When the initial uptake of tetrakis(dimethylamido)hafnium after the inhibitor benzaldehyde (100 Pa; a layer with a one-molecule gap in each cell wherever it stays) on bare Ru(0001) versus amorphous HfO2 with 6.7 OH per nm² (precursor at 10 Pa) is calculated with transition-state theory on rev-vdW-DF2//r2SCAN+rVV10 (no better than guessing on published processes) (remark: this method missed its lab check on sticking probabilities; first steps on ideal surfaces, not a film's selectivity; one patch of a glass that a learned potential made; the limits are for a further step that takes 1 s or no time; this approach missed its lab check on selectivity; uptake on Ru(0001) is rough), the lower limit of log10 of the uptake-rate ratio Ru(0001)/HfO₂ at 150 °C is -3.9, the lower limit of log10 of the uptake-rate ratio Ru(0001)/HfO₂ at 250 °C is -7.7, the lower limit of log10 of the uptake-rate ratio Ru(0001)/HfO₂ at 350 °C is -9.5, the upper estimate of log10 of the uptake rate on Ru(0001) relative to HfO₂ at 150 °C is -2.4, the upper estimate of log10 of the uptake rate on Ru(0001) relative to HfO₂ at 250 °C is -4.0 and the upper estimate of log10 of the uptake rate on Ru(0001) relative to HfO₂ at 350 °C is -4.8.